r²SCAN run on AlSb, hydrogen interstitial (H_i), charge state +1 (remark: rough, as an atom is too loosely held to be harmonic) finished: stretching force constant between H and Al (the nearest Al) = 2.6 eV/Å², stretching force constant between H and Sb (the nearest Sb) = 7.6 eV/Å², stretching force constant between H and Sb (the 2nd to 4th nearest Sb) = 0.4 eV/Å², stretching force constant between H and Al (the 2nd nearest Al) = 0.2 eV/Å², stretching force constant between H and Al (the 3rd to 4th nearest Al) = 0.2 eV/Å²